Computed values

Within rev-vdW-DF2, CH3I adsorbed on bare Cu(111) (coverage 1.14 per nm², intact) is found to have a shortest bond from adsorbate I to surface Cu of 2.81 Å.